We ran PET-OMAD-S (machine-learned potential) on Mg3In2Pb3 in No. 71 and found that its V/N is 25.3 Å³ per atom.
When KPdF3 in No. 221 is calculated with r2SCAN, the formation energy is -2.07 eV/atom.
We ran r2SCAN on LaAg4In in Cmmm and found that its calculated density is 8.639 g cm⁻³, its average distance from each atom to its closest neighbor is 2.910 angstrom, its lattice parameter along the a axis is 5.648 angstrom, its unit cell dimension b is 9.874 angstrom, its lattice parameter c is 4.723 angstrom and its first-shell ⟨d⟩ at the Ag site is 2.984 angstrom.
When UNi4Zn in No. 216 is calculated with LDA+SOC, the V/N is 12.5 Å³ per atom.
When La2GaAl2Sb in No. 187 is calculated with HSEsol, the calculated Eg is 0.00 eV.
When Hf4IrZn3 in No. 47 is calculated with PET-MAD-S 1.6 (machine-learned potential), the formation energy is -0.37 eV/atom.
When ordered Sn0.2Ge0.8Se0.6Te0.4 in No. 107 (+2% biaxial strain parallel to (110)) is calculated with r2SCAN, the V/N is 26.9 Å³ per atom.
We ran optPBE-vdW on UIr2 in No. 227 (remark: doubtful) and found that its formation energy is -0.61 eV/atom.
We ran DSH on Ca2SeF2 in P-3m1 (on the lattice of Ca2SF2) and found that its calculated Eg is 5.19 eV.
When C4H3N3 in No. 7 (uniaxial strain ∥ [001]: +3%) is calculated with LDA, the hole effective mass (harmonic mean over directions) is 4.389 m_e, the strain energy Es is 1.912 meV per atom and the longitudinal stress in uniaxial tension (+) or compression (−) is 1.974 GPa.
When wurtzite zinc monoselenide (uniaxial strain ∥ [11-20]: +1.5%) is calculated with r2SCAN, the hole effective mass (harmonic mean over directions) is 0.357 m_e, the strain energy Es is 1.249 meV per atom and the longitudinal stress in uniaxial tension (+) or compression (−) is 1.166 GPa. Experimentally, unstrained ZnSe (F-43m) has a hole mass of 0.6 m_e (density-of-states).
We ran TASK on PoPBr in No. 156 and found that its hole effective mass (harmonic mean over directions) is 0.287 m_e.